First-principles data

Si3P4 in I-42m, carriers: electrons | PBEsol, with HSE06's band energies | share of electron resistivity from LA and TA phonon scattering (nearest 5%): 25 % | m*_DOS (electrons, HSE06 bands): 1.05 m_e